Simulation summary

crystal  space group  functional  energy of formation [eV/atom]
Ir<sub>2</sub>As<sub>3</sub>Te  P2<sub>1</sub>, monoclinic  r²SCAN  -0.42